When a (110) film of TiNiCuAl (about 8 Å thick) is calculated with PBEsol, the density of states within about 0.2 eV of the Fermi energy is 0.708 states/eV per atom.
We ran HSE12s on a (110) thin film of WMoPt$_4$ (ca. 8 Å thick, outermost molybdenum exchanged for titanium) and found that its density of states within about 0.2 eV of the Fermi energy is 0.598 states/eV per atom.
We ran r2SCAN on the (101) surface of LaTiSb2 in P4/nmm (11.9 Å film) and found that its density of states within about 0.2 eV of the Fermi energy is 0.942 states/eV per atom.
When the VWGe$_4$ (110) surface in C2/m, no. 12 (t$_{film}$ = 6.1 Å) is calculated with r2SCAN, the density of states within about 0.2 eV of the Fermi energy is 0.486 states/eV per atom.
When the (110) surface of TiAu2Zn2 in Cmcm (8.2 Å film) is calculated with r2SCAN+SOC, the density of states within about 0.2 eV of the Fermi energy is 0.645 states/eV per atom.
When a (010) thin film of MgPdF$_4$ (film thickness ca. 13 Å, Miller indices {110} in the underlying tetragonal lattice, H substitution at the outermost F positions) is calculated with r2SCAN, the density of states within about 0.2 eV of the Fermi energy is 0.448 states/eV per atom.
When the MnPd$_4$ (110) surface in I4/m, no. 87 (t$_{film}$ = 8.6 Å) is calculated with PBEsol (remark: not the ground state), the density of states within about 0.2 eV of the Fermi energy is 1.286 states/eV per atom, the near-E$_F$ spin polarization is 27.52 % and the maximum local spin moment is 3.967 Bohr magnetons.
When the MnNiSn (110) surface in F$\bar{4}$3m, no. 216 (t$_{film}$ = 4.1 Å) is calculated with HSE06, the density of states within about 0.2 eV of the Fermi energy is 0.462 states/eV per atom and the maximum local spin moment is 4.296 Bohr magnetons.
We ran optPBE-vdW on the IrCoCuAl (110) surface in F$\bar{4}$3m, no. 216 (t$_{film}$ = 6.2 Å) and found that its density of states within about 0.2 eV of the Fermi energy is 1.089 states/eV per atom, its near-E$_F$ spin polarization is -60.11 % and its maximum local spin moment is 1.415 Bohr magnetons.
We ran r2SCAN on a (001) thin film of Ti$_4$CSb$_2$ (thickness t ≈ 14 Å (ordered-cell indices), Sc substitution at the outermost Ti sites) and found that its density of states within about 0.2 eV of the Fermi energy is 0.677 states/eV per atom.
When a (11$\bar{2}$0) thin film of PdNi (ca. 8 Å thick, outermost palladium exchanged for iron) is calculated with HSE03, the density of states within about 0.2 eV of the Fermi energy is 0.356 states/eV per atom, the near-E$_F$ spin polarization is -17.61 % and the maximum local spin moment is 3.554 Bohr magnetons.
When a (0001) thin film of aluminum (Al) (ca. 14 Å thick, outermost aluminum exchanged for titanium) is calculated with HSE06, the density of states within about 0.2 eV of the Fermi energy is 0.616 states/eV per atom, the near-E$_F$ spin polarization is 3.08 % and the maximum local spin moment is 1.224 Bohr magnetons.